Simulation summary

ZnSe (F-43m) with I on 3.12% of the Se sites (6.9×10²⁰ cm⁻³), periodic array of neutral dopants, at the undoped r2SCAN lattice, no spin-orbit coupling
functional: r²SCAN
remark: not checked against measurements; the sampled k-points may miss some valleys
εF − εc for the undoped host with a jellium background at matched electron concentration: 1.167 eV